First-principles data

At the GGA-PBEsol level, the band of the Si-O stretch of O bonded to Hf and Si (mixed with the Hf-O stretch of O bonded to Hf and Si; motion of the slab's own bonds; one mode per cell) at the reacting site after the step O-HfCl3* + HCOOH → O-HfCl2(O2CH)* + HCl (earlier: HfCl4 binds at O-H and loses Cl as HCl) on hydroxylated α-cristobalite SiO2(101) (single silanols, 4.9 OH/nm²) (1.6 nm² cell) (remark: not checked against measurements; another conformer than in r2SCAN+rVV10; the product may have lower forms) shows an integrated IR absorption intensity per cell, polarised along the surface normal of 360 km/mol.